{"formula": "HfMnC", "sg": "P-62m", "xc": "OFR2", "remark": "doubtful: it includes the strain energy of another functional's geometry", "formation energy [eV atom⁻¹]": -0.46}
{"formula": "Na₂LiCa₆N₃Se₃", "sg": "No. 12", "case": "+3% biaxial strain parallel to (100)", "xc": "PET-MAD-S 1.6+D3(BJ) (machine-learned potential)", "strain energy per atom [meV/atom]": 14.15, "half-trace of the in-plane stress tensor (compression negative) [GPa]": 3.704}
{"formula": "Zr₆GaP₂", "sg": "No. 189", "case": "+1.5% biaxial strain parallel to (0001)", "xc": "r²SCAN+D3(BJ)-ATM+SOC", "cell volume per atom [Å³/atom]": 19.5}
{"formula": "LiH₃N₃C₃Se₃Cl", "sg": "No. 160", "case": "external pressure of 4 GPa", "xc": "HSE06+D3", "calculated E_g [eV]": 1.62}
{"formula": "Ba₂InO₃F", "sg": "No. 129", "xc": "HSE06+BSE", "real part of the complex refractive index at 589 nm with excitonic effects": 1.994}
{"formula": "Hf₃Te₂Se", "sg": "No. 155", "xc": "LDA", "c44 [GPa]": 125.7, "Poisson's ratio ν_H in the Hill approximation": 0.264, "v_L (polycrystal) [km s⁻¹]": 4.451, "aggregate shear-wave velocity V_S [km s⁻¹]": 2.519, "Debye temperature derived from elastic moduli [K]": 302.2}
{"formula": "La2Ni4AlSi3", "sg": "P-4m2", "xc": "MACE-MPA-0 (machine-learned potential)", "formation energy [eV atom⁻¹]": -0.76}
{"formula": "MgCdZn₄Se₆", "sg": "No. 156", "xc": "r²SCAN", "cell volume per atom [Å³/atom]": 24.2}
{"formula": "Sc3WN4", "sg": "P2/c", "xc": "GGA-PBEsol", "cell volume per atom [Å³/atom]": 10.6}
{"formula": "MgAu₂CoC", "sg": "No. 123", "xc": "PBEsol+DMFT", "calculated E_g [eV]": 0.00}
{"formula": "CoPtRh₃Al₃", "sg": "No. 99", "xc": "MACE-MPA-0 (machine-learned potential)", "remark": "without LO-TO splitting", "highest-frequency Γ mode without LO–TO splitting [cm⁻¹]": 346}
{"formula": "Ta₆FeBi₂", "sg": "No. 189", "xc": "r²SCAN+rVV10", "electronic density of states near the Fermi level (within about 0.2 eV) [states/eV per atom]": 0.601}
{"formula": "geikielite (magnesium titanium trioxide)", "sg": "No. 148", "case": "uniaxial ε_[0001] = -4.5%, ε_⊥ = 0", "xc": "rigid-ion Morse (force field)", "strain energy per atom [meV/atom]": 19.28, "σ_uniaxial (tensile > 0) [GPa]": -13.44}
{"formula": "scheelite-type BaWO4", "sg": "I41/a", "case": "-3.6% uniaxial strain along [001]", "xc": "mBEEF", "strain energy per atom [meV/atom]": 4.331, "σ_uniaxial (tensile > 0) [GPa]": -2.037}
{"formula": "Sc₂AsTe", "sg": "No. 194", "xc": "MACE-MPA-0 (machine-learned potential)", "G_VRH [GPa]": 49.05, "Young's modulus (Voigt–Reuss–Hill average) [GPa]": 119.5, "c11 [GPa]": 124.5, "c12 [GPa]": 34.05, "c13 [GPa]": 47.50, "c33 [GPa]": 131.1}
{"formula": "MnFe₄Pd₄Ni", "sg": "No. 99", "xc": "PET-OMat-S (machine-learned potential)", "remark": "without LO-TO splitting", "highest-frequency Γ mode without LO–TO splitting [cm⁻¹]": 247}
{"formula": "CsSnI₂Br", "sg": "No. 47", "xc": "r²SCAN", "remark": "doubtful", "electron effective mass m* [m_0]": 0.23}
{"formula": "CsCrTe2", "sg": "R3m", "case": "+0.5% biaxial strain in the (0001) plane", "xc": "HSE", "calculated E_g [eV]": 1.01}
{"formula": "TeSe₃O₈", "sg": "No. 5", "xc": "HSE06+BSE", "E_b^exc of the direct-exciton ground state [eV]": 0.651, "spectral position of the lowest-energy bright exciton [eV]": 3.412, "real part of the complex refractive index at 589 nm with excitonic effects": 2.527}
{"formula": "GdAgOSe", "sg": "No. 129", "case": "with the lattice vectors of LaAgOSe", "xc": "HLE17", "net spin moment [μB per atom]": 1.75}
{"formula": "TiNb₃CN₃", "sg": "No. 160", "case": "-1.5% biaxial strain parallel to (10-10)", "xc": "PET-MAD-S 1.6 (machine-learned potential)", "cell volume per atom [Å³/atom]": 10.5}
{"formula": "Sr₂Au₆In", "sg": "No. 225", "xc": "PET-MAD-S 1.6 (machine-learned potential)", "G_VRH [GPa]": 13.96, "Young's modulus (Voigt–Reuss–Hill average) [GPa]": 39.25, "c11 [GPa]": 105.0, "c12 [GPa]": 52.00, "c44 [GPa]": 8.81, "Poisson's ratio ν_H in the Hill approximation": 0.406}
{"formula": "Li₂TaO₃", "sg": "No. 12", "case": "Immm site ordering", "xc": "RPA@r²SCAN", "configurational energy (C2/m ordering taken as zero) [meV/atom]": 15.71}
{"formula": "SiBi₄Se₇", "sg": "No. 164", "case": "-1.5% biaxial strain parallel to (0001)", "xc": "TASK", "calculated E_g [eV]": 1.04}